DFT results

At the DFT (PBEsol) level, NbMoSi₄ (space group No. 123) shows an elastic constant C33 of 458.6 GPa, an elastic constant C44 of 201.4 GPa, a Drude plasma energy (mean over directions) of 3.641 eV, a Drude plasma energy (in the basal plane) of 4.156 eV, a Drude plasma energy (along c) of 2.288 eV and a resistivity times mean free path, ρλ (mean over directions) of 21.93 10⁻¹⁶ Ω m².
At the PBEsol+D3(BJ) level, PbZn₃TeSSe₂ (space group No. 8) shows a volume of 24.0 Å³/atom.
According to hybrid DFT (HSE06), InGaAsSb (space group No. 115) has a theoretical band gap of 0.21 eV.
According to vdW-DF3-opt2, MgZn4Te2Se3 (space group P1) has a theoretical band gap of 1.30 eV.